First-principles data

Task: estimate the r²SCAN+SOC result for electrons in LaY2ScSe6 (R3).
Answer: Seebeck coefficient at 300 K (doping 1e+18 per cm³) -681 μV/K, Seebeck coefficient at 300 K (doping 1e+19 per cm³) -483 μV/K, Seebeck coefficient at 300 K (doping 1e+20 per cm³) -288 μV/K and Seebeck coefficient at 300 K (doping 1e+21 per cm³) -113 μV/K

Task: estimate the r²SCAN+SOC result for mobile holes (h⁺) in BaNb$_2$O$_3$(AsO$_4$)$_2$ (R$\bar{3}$m).
Answer: Seebeck coefficient at 300 K (doping 1e+18 per cm³) 766 μV/K, Seebeck coefficient at 300 K (doping 1e+19 per cm³) 568 μV/K, Seebeck coefficient at 300 K (doping 1e+20 per cm³) 370 μV/K and Seebeck coefficient at 300 K (doping 1e+21 per cm³) 175 μV/K

Task: estimate the HSE06+SOC result for holes in CdZnSe2 (Pmn21).
Answer: Seebeck coefficient at 300 K (doping 1e+18 per cm³) 440 μV/K, Seebeck coefficient at 300 K (doping 1e+19 per cm³) 251 μV/K, Seebeck coefficient at 300 K (doping 1e+20 per cm³) 109 μV/K and Seebeck coefficient at 300 K (doping 1e+21 per cm³) 40 μV/K

Task: estimate the r²SCAN+SOC result for holes in Sr2CaWO6 (P21/c) (remark: The holes are so heavy that they may hop rather than move in bands, which the calculation assumes).
Answer: Seebeck coefficient at 300 K (doping 1e+18 per cm³) 816 μV/K, Seebeck coefficient at 300 K (doping 1e+19 per cm³) 618 μV/K, Seebeck coefficient at 300 K (doping 1e+20 per cm³) 420 μV/K and Seebeck coefficient at 300 K (doping 1e+21 per cm³) 220 μV/K

Task: estimate the r²SCAN+SOC result for holes in SrTa2O6 (Pnma) (remark: The holes are so heavy that they may hop rather than move in bands, which the calculation assumes).
Answer: Seebeck coefficient at 300 K (doping 1e+18 per cm³) 774 μV/K, Seebeck coefficient at 300 K (doping 1e+19 per cm³) 575 μV/K, Seebeck coefficient at 300 K (doping 1e+20 per cm³) 378 μV/K and Seebeck coefficient at 300 K (doping 1e+21 per cm³) 186 μV/K

Task: estimate the HSE06+SOC result for negative charge carriers (e⁻) in MoTeO$_6$ (R$\bar{3}$).
Answer: Seebeck coefficient at 300 K (doping 1e+18 per cm³) -537 μV/K, Seebeck coefficient at 300 K (doping 1e+19 per cm³) -340 μV/K, Seebeck coefficient at 300 K (doping 1e+20 per cm³) -158 μV/K and Seebeck coefficient at 300 K (doping 1e+21 per cm³) -45 μV/K

Q: What does HSE06+SOC give for negative charge carriers (e⁻) in AgNbO(SeO$_3$)$_2$ (Cmcm)?
A: The Seebeck coefficient at 300 K (doping 1e+18 per cm³) is -663 μV/K, the Seebeck coefficient at 300 K (doping 1e+19 per cm³) is -464 μV/K, the Seebeck coefficient at 300 K (doping 1e+20 per cm³) is -267 μV/K and the Seebeck coefficient at 300 K (doping 1e+21 per cm³) is -87 μV/K.

Task: estimate the HSE06+SOC result for negative charge carriers (e⁻) in copper cadmium germanium selenide (Pc).
Answer: Seebeck coefficient at 300 K (doping 1e+18 per cm³) -212 μV/K, Seebeck coefficient at 300 K (doping 1e+19 per cm³) -72 μV/K and Seebeck coefficient at 300 K (doping 1e+20 per cm³) -31 μV/K

Task: estimate the r²SCAN+SOC result for electrons in BaCaMgP2 (Cmc21).
Answer: Seebeck coefficient at 300 K (doping 1e+18 per cm³) -402 μV/K, Seebeck coefficient at 300 K (doping 1e+19 per cm³) -212 μV/K, Seebeck coefficient at 300 K (doping 1e+20 per cm³) -70 μV/K and Seebeck coefficient at 300 K (doping 1e+21 per cm³) -32 μV/K

Q: What does r²SCAN+SOC give for electrons in PdSb2S4 (P21/c) (remark: The undoped crystal's own electrons and holes change the coefficient by 10 μV/K or more up to 10¹⁹ per cm³ at 900 K, and the second set's often at heavier doping and lower temperature too. Those values hang on the gap, and on giving electrons and holes the same relaxation time. r2SCAN usually makes a gap too narrow. HSE06 gives these bands a gap of 1.40 eV)?
A: The Seebeck coefficient at 300 K (doping 1e+18 per cm³) is -594 μV/K, the Seebeck coefficient at 300 K (doping 1e+19 per cm³) is -397 μV/K, the Seebeck coefficient at 300 K (doping 1e+20 per cm³) is -212 μV/K and the Seebeck coefficient at 300 K (doping 1e+21 per cm³) is -86 μV/K.

Task: estimate the r²SCAN+SOC result for holes in Hg3CdTe4 (Pmn21) (remark: The undoped crystal's own electrons and holes change the coefficient by 10 μV/K or more up to 10¹⁹ per cm³ at 300 K, up to 10¹⁹ at 600 K and up to 10²⁰ at 900 K, and the second set's often at heavier doping and lower temperature too. Those values, of which some even have their sign reversed, hang on the gap, and on giving electrons and holes the same relaxation time. r2SCAN can close a real gap).
Answer: Seebeck coefficient at 300 K (doping 1e+18 per cm³) -43 μV/K, Seebeck coefficient at 300 K (doping 1e+19 per cm³) 157 μV/K, Seebeck coefficient at 300 K (doping 1e+20 per cm³) 96 μV/K and Seebeck coefficient at 300 K (doping 1e+21 per cm³) 22 μV/K

Task: estimate the r²SCAN+SOC result for mobile holes (h⁺) in Bi$_2$SeS$_2$ (R$\bar{3}$m) (remark: The undoped crystal's own electrons and holes change the coefficient by 10 μV/K or more up to 10¹⁹ per cm³ at 600 K and up to 10²⁰ at 900 K, and the second set's often at heavier doping and lower temperature too. Those values, of which some even have their sign reversed, hang on the gap, and on giving electrons and holes the same relaxation time. r2SCAN usually makes a gap too narrow. HSE06 gives these bands a gap of 0.62 eV).
Answer: Seebeck coefficient at 300 K (doping 1e+18 per cm³) 576 μV/K, Seebeck coefficient at 300 K (doping 1e+19 per cm³) 386 μV/K, Seebeck coefficient at 300 K (doping 1e+20 per cm³) 228 μV/K and Seebeck coefficient at 300 K (doping 1e+21 per cm³) 78 μV/K

Q: What does r²SCAN+SOC give for negative charge carriers (e⁻) in Nb$_2$PdS$_6$ (C2/m) (remark: The undoped crystal's own electrons and holes change the coefficient by 10 μV/K or more up to 10²¹ per cm³ at 300 K, up to 10²¹ at 600 K and up to 10²¹ at 900 K, and the second set's often at heavier doping and lower temperature too. Those values hang on the overlap, and on giving electrons and holes the same relaxation time. r2SCAN can close a real gap. HSE06 gives these bands a gap of 0.01 eV)?
A: The Seebeck coefficient at 300 K (doping 1e+18 per cm³) is -19 μV/K, the Seebeck coefficient at 300 K (doping 1e+19 per cm³) is -19 μV/K, the Seebeck coefficient at 300 K (doping 1e+20 per cm³) is -18 μV/K and the Seebeck coefficient at 300 K (doping 1e+21 per cm³) is -8 μV/K.

Q: What does r²SCAN+SOC give for negative charge carriers (e⁻) in Ba(ClO$_3$)$_2$·H$_2$O (C2/c)?
A: The Seebeck coefficient at 300 K (doping 1e+18 per cm³) is -708 μV/K, the Seebeck coefficient at 300 K (doping 1e+19 per cm³) is -510 μV/K, the Seebeck coefficient at 300 K (doping 1e+20 per cm³) is -312 μV/K and the Seebeck coefficient at 300 K (doping 1e+21 per cm³) is -122 μV/K.

Task: estimate the r²SCAN+SOC result for electrons in Mg2TeO5 (C2/c).
Answer: Seebeck coefficient at 300 K (doping 1e+18 per cm³) -395 μV/K, Seebeck coefficient at 300 K (doping 1e+19 per cm³) -205 μV/K and Seebeck coefficient at 300 K (doping 1e+20 per cm³) -65 μV/K

Task: estimate the r²SCAN+SOC result for holes in Mg2AlTaN4 (Pmn21).
Answer: Seebeck coefficient at 300 K (doping 1e+18 per cm³) 634 μV/K, Seebeck coefficient at 300 K (doping 1e+19 per cm³) 437 μV/K, Seebeck coefficient at 300 K (doping 1e+20 per cm³) 252 μV/K and Seebeck coefficient at 300 K (doping 1e+21 per cm³) 129 μV/K

Q: What does r²SCAN+SOC give for negative charge carriers (e⁻) in SrCuSbTe$_3$ (P2$_1$/m) (remark: The undoped crystal's own electrons and holes change the coefficient by 10 μV/K or more up to 10¹⁸ per cm³ at 600 K and up to 10¹⁹ at 900 K, and the second set's often at heavier doping and lower temperature too. Those values hang on the gap, and on giving electrons and holes the same relaxation time. r2SCAN usually makes a gap too narrow. HSE06 gives these bands a gap of 0.89 eV)?
A: The Seebeck coefficient at 300 K (doping 1e+18 per cm³) is -391 μV/K, the Seebeck coefficient at 300 K (doping 1e+19 per cm³) is -204 μV/K, the Seebeck coefficient at 300 K (doping 1e+20 per cm³) is -70 μV/K and the Seebeck coefficient at 300 K (doping 1e+21 per cm³) is -25 μV/K.

Q: What does HSE06+SOC give for mobile holes (h⁺) in Ta$_3$O$_6$N (Cm)?
A: The Seebeck coefficient at 300 K (doping 1e+18 per cm³) is 660 μV/K, the Seebeck coefficient at 300 K (doping 1e+19 per cm³) is 462 μV/K, the Seebeck coefficient at 300 K (doping 1e+20 per cm³) is 265 μV/K and the Seebeck coefficient at 300 K (doping 1e+21 per cm³) is 72 μV/K.

Q: What does HSE06+SOC give for negative charge carriers (e⁻) in anti-Ruddlesden-Popper Na$_4$OI$_2$?
A: The Seebeck coefficient at 300 K (doping 1e+18 per cm³) is -334 μV/K, the Seebeck coefficient at 300 K (doping 1e+19 per cm³) is -152 μV/K and the Seebeck coefficient at 300 K (doping 1e+20 per cm³) is -41 μV/K.

Q: What does r²SCAN+SOC give for negative charge carriers (e⁻) in brookite (titanium(IV) oxide)?
A: The Seebeck coefficient at 300 K (doping 1e+18 per cm³) is -593 μV/K, the Seebeck coefficient at 300 K (doping 1e+19 per cm³) is -395 μV/K, the Seebeck coefficient at 300 K (doping 1e+20 per cm³) is -203 μV/K and the Seebeck coefficient at 300 K (doping 1e+21 per cm³) is -54 μV/K.

Q: What does HSE06+SOC give for negative charge carriers (e⁻) in cubic aluminium trifluoride?
A: The Seebeck coefficient at 300 K (doping 1e+18 per cm³) is -418 μV/K, the Seebeck coefficient at 300 K (doping 1e+19 per cm³) is -226 μV/K and the Seebeck coefficient at 300 K (doping 1e+20 per cm³) is -76 μV/K.

Q: What does r²SCAN+SOC give for negative charge carriers (e⁻) in YMoN$_3$ (P2$_1$/m)?
A: The Seebeck coefficient at 300 K (doping 1e+18 per cm³) is -493 μV/K, the Seebeck coefficient at 300 K (doping 1e+19 per cm³) is -298 μV/K, the Seebeck coefficient at 300 K (doping 1e+20 per cm³) is -125 μV/K and the Seebeck coefficient at 300 K (doping 1e+21 per cm³) is -38 μV/K.

Q: What does HSE06+SOC give for mobile holes (h⁺) in α-tristrontium phosphate (R$\bar{3}$m)?
A: The Seebeck coefficient at 300 K (doping 1e+18 per cm³) is 693 μV/K, the Seebeck coefficient at 300 K (doping 1e+19 per cm³) is 495 μV/K, the Seebeck coefficient at 300 K (doping 1e+20 per cm³) is 300 μV/K and the Seebeck coefficient at 300 K (doping 1e+21 per cm³) is 126 μV/K.

Q: What does r²SCAN+SOC give for mobile holes (h⁺) in BaAg$_2$O$_4$ (I4$_1$/a) (remark: The undoped crystal's own electrons and holes change the coefficient by 10 μV/K or more up to 10¹⁹ per cm³ at 900 K, and the second set's often at heavier doping and lower temperature too. Those values hang on the gap, and on giving electrons and holes the same relaxation time. r2SCAN usually makes a gap too narrow. HSE06 gives these bands a gap of 2.45 eV; The holes are so heavy that they may hop rather than move in bands, which the calculation assumes)?
A: The Seebeck coefficient at 300 K (doping 1e+18 per cm³) is 801 μV/K, the Seebeck coefficient at 300 K (doping 1e+19 per cm³) is 603 μV/K, the Seebeck coefficient at 300 K (doping 1e+20 per cm³) is 405 μV/K and the Seebeck coefficient at 300 K (doping 1e+21 per cm³) is 212 μV/K.

Task: estimate the HSE06+SOC result for negative charge carriers (e⁻) in Mg$_2$Al$_2$Te$_2$S$_3$ (P$\bar{3}$m1).
Answer: Seebeck coefficient at 300 K (doping 1e+18 per cm³) -499 μV/K, Seebeck coefficient at 300 K (doping 1e+19 per cm³) -305 μV/K, Seebeck coefficient at 300 K (doping 1e+20 per cm³) -139 μV/K and Seebeck coefficient at 300 K (doping 1e+21 per cm³) -37 μV/K

Q: What does r²SCAN+SOC give for negative charge carriers (e⁻) in Mg$_2$CdZnO$_4$ (I$\bar{4}$2m)?
A: The Seebeck coefficient at 300 K (doping 1e+18 per cm³) is -330 μV/K, the Seebeck coefficient at 300 K (doping 1e+19 per cm³) is -149 μV/K and the Seebeck coefficient at 300 K (doping 1e+20 per cm³) is -41 μV/K.

Q: What does HSE06+SOC give for mobile holes (h⁺) in HgP$_2$ (R3m)?
A: The Seebeck coefficient at 300 K (doping 1e+18 per cm³) is 699 μV/K, the Seebeck coefficient at 300 K (doping 1e+19 per cm³) is 501 μV/K, the Seebeck coefficient at 300 K (doping 1e+20 per cm³) is 302 μV/K and the Seebeck coefficient at 300 K (doping 1e+21 per cm³) is 104 μV/K.

Task: estimate the HSE06+SOC result for negative charge carriers (e⁻) in WAl$_5$ (P6$_3$22).
Answer: Seebeck coefficient at 300 K (doping 1e+18 per cm³) 0 μV/K, Seebeck coefficient at 300 K (doping 1e+19 per cm³) 0 μV/K, Seebeck coefficient at 300 K (doping 1e+20 per cm³) 0 μV/K and Seebeck coefficient at 300 K (doping 1e+21 per cm³) -2 μV/K

Q: What does HSE06+SOC give for negative charge carriers (e⁻) in Ba$_2$CaTeO$_6$ (Fm$\bar{3}$m)?
A: The Seebeck coefficient at 300 K (doping 1e+18 per cm³) is -390 μV/K, the Seebeck coefficient at 300 K (doping 1e+19 per cm³) is -201 μV/K and the Seebeck coefficient at 300 K (doping 1e+20 per cm³) is -63 μV/K.

Q: What does HSE06+SOC give for mobile holes (h⁺) in K$_3$Si(NO$_3$)F$_6$ (P6$_3$/mmc) (remark: The holes are so heavy that they may hop rather than move in bands, which the calculation assumes)?
A: The Seebeck coefficient at 300 K (doping 1e+18 per cm³) is 694 μV/K, the Seebeck coefficient at 300 K (doping 1e+19 per cm³) is 495 μV/K, the Seebeck coefficient at 300 K (doping 1e+20 per cm³) is 297 μV/K and the Seebeck coefficient at 300 K (doping 1e+21 per cm³) is 102 μV/K.

Q: What does r²SCAN+SOC give for negative charge carriers (e⁻) in BaLa$_2$ZnS$_5$ (I4/mcm)?
A: The Seebeck coefficient at 300 K (doping 1e+18 per cm³) is -426 μV/K, the Seebeck coefficient at 300 K (doping 1e+19 per cm³) is -234 μV/K, the Seebeck coefficient at 300 K (doping 1e+20 per cm³) is -84 μV/K and the Seebeck coefficient at 300 K (doping 1e+21 per cm³) is -24 μV/K.

Task: estimate the r²SCAN+SOC result for holes in Hf3Pd4As4 (Pm) (remark: The undoped crystal's own electrons and holes change the coefficient by 10 μV/K or more up to 10²⁰ per cm³ at 300 K, up to 10²⁰ at 600 K and up to 10²¹ at 900 K, and the second set's often at heavier doping and lower temperature too. Those values, of which some even have their sign reversed, hang on the overlap, and on giving electrons and holes the same relaxation time. r2SCAN can close a real gap. HSE06 gives these bands no gap).
Answer: Seebeck coefficient at 300 K (doping 1e+18 per cm³) -15 μV/K, Seebeck coefficient at 300 K (doping 1e+19 per cm³) -14 μV/K, Seebeck coefficient at 300 K (doping 1e+20 per cm³) -4 μV/K and Seebeck coefficient at 300 K (doping 1e+21 per cm³) 26 μV/K